{"compound": "monoclinic Cs₃TlPb₄O₆(100) slab", "space_group": "P2₁/m", "method": "r²SCAN", "remark": "about 1.0 eV less on a face of like energy", "E_vac − E_VBM (semilocal DFT) [eV]": 4.30, "electron affinity (semilocal DFT) [eV]": 1.65}
{"compound": "Li2TeO4", "space_group": "P4122", "system": "(100) surface", "method": "r2SCAN+rVV10", "E_vac − E_VBM (semilocal DFT) [eV]": 6.79, "electron affinity (semilocal DFT) [eV]": 3.51}
{"compound": "rhombohedral MnSeO₄(0001) slab", "space_group": "R3̄", "method": "r2SCAN+U+rVV10", "E_vac − E_VBM (semilocal DFT) [eV]": 8.91, "electron affinity (semilocal DFT) [eV]": 6.26}
{"compound": "BaSr3Mg8N8", "space_group": "P2/m", "system": "(101) surface", "method": "r2SCAN+rVV10", "remark": "from the mean of two faces 0.3 eV apart", "E_vac − E_VBM (semilocal DFT) [eV]": 2.88, "electron affinity (semilocal DFT) [eV]": 1.09}
{"compound": "WMoO6", "space_group": "Pmn21", "system": "(010) surface", "method": "r2SCAN+rVV10", "E_vac − E_VBM (semilocal DFT) [eV]": 8.52, "electron affinity (semilocal DFT) [eV]": 6.84}
{"compound": "monoclinic Sn(SO₄)F₂(101) slab", "space_group": "P2₁/c", "method": "r2SCAN+rVV10", "remark": "about 0.7 eV less on a face of like energy", "E_vac − E_VBM (semilocal DFT) [eV]": 10.91, "electron affinity (semilocal DFT) [eV]": 6.22}
{"compound": "wolframite-type ScTaO₄(010) slab", "method": "r²SCAN", "E_vac − E_VBM (semilocal DFT) [eV]": 7.43, "electron affinity (semilocal DFT) [eV]": 2.77}
{"compound": "tetragonal LiLaOTe(001) slab", "space_group": "P4/nmm", "method": "r2SCAN+rVV10", "E_vac − E_VBM (semilocal DFT) [eV]": 4.58, "electron affinity (semilocal DFT) [eV]": 1.96}